Simulation summary

r2SCAN predicts that interstitial H in Ta3Si (space group P42/n) has a binding energy of one added H atom of 0.41 eV, a volume that one added H atom takes up of 2.2 Å³ and a change of the cell's net moment with one H atom added of 0.00 μB.
r2SCAN gives H_i in Be3Cr2Si (space group P4332, no. 212) a binding energy of one added H atom of -0.82 eV, a volume that one added H atom takes up of 3.2 Å³ and a change of the cell's net moment with one H atom added of 0.13 μB.
r2SCAN gives H_i in Pb4In2Sr (space group P-1, no. 2) a binding energy of one added H atom of -0.48 eV, a volume that one added H atom takes up of 15.7 Å³ and a change of the cell's net moment with one H atom added of 0.00 μB.
r2SCAN gives H_i in In2Pt (space group Fm-3m, no. 225) a binding energy of one added H atom of -0.54 eV, a volume that one added H atom takes up of 4.3 Å³ and a change of the cell's net moment with one H atom added of 0.00 μB.
r2SCAN predicts that H_i in Ga5CoSc (space group P4/mmm, no. 123) has a binding energy of one added H atom of -0.70 eV, a volume that one added H atom takes up of 3.3 Å³ and a change of the cell's net moment with one H atom added of 0.00 μB.
r2SCAN+rVV10 gives H_i in In2BiTe3 (space group P-3m1, no. 164) (remark: in a cell of 18 atoms) a binding energy of one added H atom of -0.74 eV and a volume that one added H atom takes up of 20.7 Å³.
r2SCAN gives H_i in Ga2Ni12FeSb (space group I4/mmm, no. 139) a binding energy of one added H atom of 0.18 eV, a volume that one added H atom takes up of 1.5 Å³, a change of the cell's net moment with one H atom added of -1.06 μB and a net moment lost on adding one H atom of 1.06 μB.
r2SCAN predicts that interstitial H in ReRuAlSi2 (space group Cmcm) (remark: may include the filling of a band) has a binding energy of one added H atom of -1.40 eV.